Simulation summary

HfSiS₄ [I4₁/amd] | DFT (PBEsol) | E_form -1.1 eV atom⁻¹
ordered Mg₀.₇₅Hg₀.₂₅Se [Cmmm] | DFT-LDA (remark: doubtful: it includes the strain energy of another functional's geometry) | E_form -0.9 eV atom⁻¹
Zr₂PdCu₃In₂ [P4̄m2] | SCAN+rVV10 (remark: doubtful: it includes the strain energy of another functional's geometry) | E_form -0.5 eV atom⁻¹
InGa3As2N2 [Pm] | r2SCAN meta-GGA | E_form -0.2 eV atom⁻¹
SrLiSi [P6₃/mmc] | r2SCAN-L | E_form -0.3 eV atom⁻¹
Pb₆SSe₃Te₂ [Pmm2] | DFT (PBEsol) | E_form -0.5 eV atom⁻¹
Ni4Ga4SiGe [C2/m] | r2SCAN meta-GGA | E_form -0.4 eV atom⁻¹
Mg₂IrAl₃ [P6₃/mmc] | optB86b-vdW | E_form -0.4 eV atom⁻¹
MnCdCl₂ [C2/m] | WC (remark: doubtful: it includes the strain energy of another functional's geometry) | E_form -0.6 eV atom⁻¹
Sn3SeS5 [R3] | MS2 (remark: doubtful: it includes the strain energy of another functional's geometry) | E_form -0.5 eV atom⁻¹
Mg₂Al₃InSe₈ [R3̄m] | r2SCAN meta-GGA | E_form -1.1 eV atom⁻¹
ZrTiZn2Si4 [P4mm] | r2SCAN+SOC | E_form -0.4 eV atom⁻¹
SrBePH [P3m1] | DFT (PBEsol) | E_form -0.8 eV atom⁻¹
Ga₆N₂P₂SbAs [P1] | DFT-LDA (remark: doubtful: it includes the strain energy of another functional's geometry) | E_form -0.3 eV atom⁻¹
orthorhombic potassium cyanide [Pmmn] | vdW-DF-cx | E_form -0.4 eV atom⁻¹ [observed: KCN (Fm-3m): formation enthalpy -113 kJ/mol, or -0.3904 eV/atom (298 K)]
Cd₃SnS₄ [I4̄2m] | r2SCAN+SOC | E_form -0.6 eV atom⁻¹